configuration 615006 of the −1 charge state of the defect formed in silicon by removing 3 host atom(s) and introducing 1 boron atom(s) | PBEsol | energy change from the start -0.96 eV
HfO2: the (−111) surface of monoclinic HfO2 with 4 H added and 1 O removed, structure 6812c3 | r²SCAN | energy change from the start -2.31 eV